Computed values

According to HSE, a neutral native W interstitial in W$_{2}$SSe$_{3}$ (space group Imm2) (supercell of 24 atoms) has a computed electronic gap between occupied and empty levels of 0.000 eV.
According to GGA-PBEsol, CsZn4P3 (space group P4/mmm, #123) has a computed electronic gap between occupied and empty levels of 0.000 eV.
According to HSE, Hf$_{2}$Se$_{3}$ (space group P2$_{1}$/m) (remark: doubtful: the step to a band edge, which was taken from another method's bands, may not hold here) has a computed electronic gap between occupied and empty levels of 0.045 eV.
At the LDA level, In$_{5}$P$_{3}$As$_{2}$ (space group C2) shows a computed electronic gap between occupied and empty levels of 0.000 eV.